Ir2TeSeF2 (P3m1), 2 + 2 superlattice
functional: HSE06+D3
volumetric mass density: 9.656 g/cm3
average nearest-neighbor distance: 2.370 Å
lattice parameter a: 3.542 Å
lattice constant c: 19.91 Å
mean separation ⟨d⟩ between selenium and its 3 closest neighbors: 2.379 Å
mean separation ⟨d⟩ between tellurium and its 3 closest neighbors: 2.489 Å